Calculated properties

H-transfer step from adsorbed CH<sub>2</sub>CH(CH<sub>2</sub>)O to the Rh(211) surface, CH<sub>2</sub>CH(CH<sub>2</sub>)O* → CH<sub>2</sub>CH(CH)O* + H* by harmonic transition-state theory on RPBE//rev-vdW-DF2 => log10(k<sub>1</sub>/s⁻¹), forward step, T = 200 °C 6.7, log10(k<sub>1</sub>/s⁻¹), forward step, T = 300 °C 7.8, log10(k<sub>1</sub>/s⁻¹), forward step, T = 400 °C 8.6, log₁₀(k_−1/s⁻¹), reverse step, per site with θ = 1 for each reacting adsorbate, T = 300 °C 6.9